Crystal; Symmetry; Theory; Computed band gap [eV]
PuBaKO4; I4mm, no. 107; DFT-HSE06; 2.73
Sr8P5Br; I-4, no. 82; r²SCAN+rVV10; 1.90
Li3Mn3RhS8; R-3m; DFT-HSE06; 0.00
ThB2O5; C2/c; DFT-HSE06; 6.94
Ca2Rb3Br6F; I4/mmm, no. 139; r²SCAN+rVV10; 4.82
C6H6N4S2; P21/c, no. 14; DFT-HSE06; 3.62
HgPbK2F6; P4mm, no. 99; DFT-HSE06; 3.03
C10H7N3O5Zn; Cc, no. 9; DFT-HSE06; 4.66